DFT results

Formula  System  Functional  Remark  Result
bare W(110) surface  reaction Ru(acac)2(CO)2 → Ru(acac)(CO)2* + acac* (Ru(acac)2(CO)2 = bis(acetylacetonato)dicarbonylruthenium), surface cell area 1.48 nm²  optB88-vdW//r²SCAN+rVV10  r2SCAN+rVV10 missed its lab check on barriers; crowded by its periodic images; the saddle covers only part of the step  transition-state energy (relative to the separated reactants) -4.79 eV
bare Mo(110)  reaction Ru(dmpd)2 → C14H21Ru* + H* (by C-H scission; Ru(dmpd)2 = bis(2,4-dimethylpentadienyl)ruthenium), 1.12 nm² cell  rev-vdW-DF2//r²SCAN+rVV10  r2SCAN+rVV10 missed its lab check on barriers  transition-state energy (relative to the separated reactants) -3.92 eV
amorphous SiO2 surface bearing 4.1 OH groups per nm²  reaction [C2H3O2]* + AlMe3 → Me* + [C2H3O2]AlMe2 (AlMe3 = trimethylaluminium) at a full inhibitor layer of acetic acid (bound by AcOH + OH* → C2H3O2* + H2O; 3.4 per nm²), less one molecule per cell,, surface cell area 1.45 nm²  HSE06-D3(BJ)//r²SCAN+rVV10  not checked against measurements; from a constrained structure, not a true saddle; one patch of a glass that a learned potential made; the slab has a lower form  transition-state energy (relative to the separated reactants) 0.05 eV; activation barrier (from the adsorbed state) 1.11 eV
non-crystalline Si3N4 with 4.3 surface NH2 and 4.3 surface NH per square nanometer  reaction [C5H9O2]* + Ru(EtCp)2 → EtCp* + [C5H9O2]Ru(EtCp) (Ru(EtCp)2 = bis(ethylcyclopentadienyl)ruthenium) at a full inhibitor layer of pivalic acid (bound by tBuCOOH + NH2* → C5H9O2* + NH3; 3.4 per nm²), surface cell area 1.16 nm²  r²SCAN+rVV10  not checked against measurements; from a constrained structure, not a true saddle; its edge-sharing tetrahedra may be unusually reactive; one patch of a glass that a learned potential made; other bonds change too; the slab has a lower form  transition-state energy (relative to the separated reactants) 8.77 eV; activation barrier (from the adsorbed state) 9.40 eV
amorphous Al2O3 with 7.2 OH per nm²  reaction MoO2Br2 → MoO2Br* + Br* at a full inhibitor layer of acetylacetone (enol) (bound by Hacac + OH* → C5H7O2* + H2O; 3.6 per nm²), less one molecule per cell,, 1.11 nm² cell  ωB97M-V//r²SCAN+rVV10  not checked against measurements; from a constrained structure, not a true saddle; one patch of a glass that a learned potential made; the slab has a lower form  transition-state energy (relative to the separated reactants) -0.11 eV; activation barrier (from the adsorbed state) 1.14 eV
bare Ru(0001)  reaction HfCp2Cl2 → C10H9Cl2Hf* + H* (by C-H scission; HfCp2Cl2 = dichlorobis(cyclopentadienyl)hafnium) at a full inhibitor layer of acetic acid (bound by AcOH → C2H3O2* + ½ H2; 7.6 per nm²), 1.57 nm² cell  optB88-vdW//r²SCAN+rVV10  not checked against measurements; a surface atom is drawn up, over an unknown barrier; from a constrained structure, not a true saddle  transition-state energy (relative to the separated reactants) 5.22 eV; activation barrier (from the adsorbed state) 5.82 eV; shift of the transition-state energy by the inhibitor (inhibited less uninhibited surface, each at its best site) 6.60 eV
native oxide of molybdenum, modeled as amorphous MoO3 with 4.1 OH per nm²  reaction [C4H9S]* + MoCl5 → Cl* + [C4H9S]MoCl4 at a full inhibitor layer of butanethiol (bound by BuSH + OH* → C4H9S* + H2O; 4.1 per nm²), less one molecule per cell,, surface cell area 1.46 nm²  optB88-vdW//r²SCAN+rVV10  not checked against measurements; one patch of a glass that a learned potential made  transition-state energy (relative to the separated reactants) -0.43 eV; activation barrier (from the adsorbed state) 0.68 eV
bare Cu(111)  reaction [C5H7O2]* + HfCp(NMe2)3 → NMe2* + [C5H7O2]Hf(C5H5)(NMe2)2* (HfCp(NMe2)3 = (cyclopentadienyl)tris(dimethylamido)hafnium) at a full inhibitor layer of acetylacetone (enol) (bound by Hacac → C5H7O2* + ½ H2; 2.7 per nm²), less one molecule per cell,, 1.48 nm² cell  r²SCAN+rVV10  not checked against measurements; an unconfirmed saddle  transition-state energy (relative to the separated reactants) -0.23 eV; activation barrier (from the adsorbed state) 0.91 eV